We ran r²SCAN shifted to the HSE06 gap on Rb2O3H [Fmmm] and found that its n(0) is 1.55, its high-frequency dielectric constant is 2.41, its refractive index at 589 nm is 1.58, its long-wavelength Δn is 0.126, its Δn(589 nm) is 0.141 and its photon energy at which the direct absorption coefficient reaches 1 μm⁻¹ is 2.74 eV. When Sr4AlMoO8 [Cmmm] is calculated with r²SCAN+U, the pressure coefficient of the band gap dE_g/dP is -0.3 meV/GPa, the theoretical band gap volume deformation potential is 0.05 eV, the theoretical V(∂E_g^dir/∂V) is 0.06 eV, the log-log slope of magnetic moment versus volume is 0.17 and the bulk modulus is 138 GPa. We ran DFT (r2SCAN) on AuRh4La2Sb3 [P-4m2] and found that its absorptive part of the interband relative permittivity at 3 eV is 11 and its absorptive part of the interband relative permittivity at 5 eV is 8.0. We ran r²SCAN+U on CuNi2F6 [P42/mnm] and found that its Cu 3d electron count per atom (filled states) is 9.1, its occupied Cu 3d band center relative to the valence band maximum is -3.20 eV, its Ni 3d electron count per atom (filled states) is 8.1, its occupied Ni 3d band center relative to the valence band maximum is -1.98 eV, its F 2p electron count per atom (filled states) is 5.7 and its occupied F 2p band center relative to the valence band maximum is -3.58 eV. We ran DFT (r2SCAN) on PtDyAs [P63/mmc] and found that its free-carrier plasma energy without interband screening is 3.00 eV, its smallest eigenvalue of the unscreened plasma frequency tensor is 2.70 eV, its lowest plasmon energy is 14.87 eV, its solar energy absorption of an opaque layer is 52 %, its luminous transmittance T_lum for a 10 nm thin film is 31 % and its width of the photon-energy range with hyperbolic dispersion is 0.00 eV. When Ba2PdAmO6 [Fm-3m] is calculated with DFT (r2SCAN), the Pd atomic magnetic moment μ(Pd) is 0.17 μ_B, the Am atomic magnetic moment μ(Am) is 4.43 μ_B and the O atomic magnetic moment μ(O) is -0.04 μ_B. We ran r²SCAN+rVV10 on VAcCsS4 [P21/m] and found that its avg. Bader vol. (Cs) is 38.6 Å³, its avg. Bader vol. (Ac) is 24.6 Å³, its avg. Bader vol. (V) is 10.1 Å³ and its avg. Bader vol. (S) is 33.5 Å³. We ran DFT (r2SCAN) on InCu2Ca8 [C2/m] and found that its partial DOS of Ca 3d states at E_F per eV and Ca atom is 0.49, its partial DOS of Cu 3d states at E_F per eV and Cu atom is 0.033, its partial DOS of In 5s states at E_F per eV and In atom is 0.016 and its partial DOS of In 5p states at E_F per eV and In atom is 0.67. We ran r²SCAN+rVV10 on Laves phase Bi2Cs and found that its absorptive part of the interband relative permittivity at 0.5 eV is 121, its absorptive part of the interband relative permittivity at 0.75 eV is 42, its absorptive part of the interband relative permittivity at 1 eV is 15, its absorptive part of the interband relative permittivity at 1.25 eV is 6.6, its absorptive part of the interband relative permittivity at 1.5 eV is 4.0 and its absorptive part of the interband relative permittivity at 2 eV is 2.4. We ran r²SCAN+U on Ni2NaO4 [Pc] and found that its energy above the convex hull is 8 meV atom⁻¹ and its ρ_calc is 4.42 g/cm3. We ran hybrid DFT (HSE06) on Ir2Bi5O12 [C2/m] and found that its electron effective mass along the lightest direction is 0.49 m_0, its electron effective mass along the heaviest direction is 7.5 m_0, its electron DOS effective mass is 2.9 m_0, its 300 K effective density of conduction-band states N_C is 1.2e+20 cm⁻³, its hole effective mass m_p* is 0.77 m_0 and its hole effective mass along the lightest direction is 0.42 m_0. When InZrSc3 [C2/m] is calculated with DFT (r2SCAN), the N(E_F) is 0.79 per eV per atom.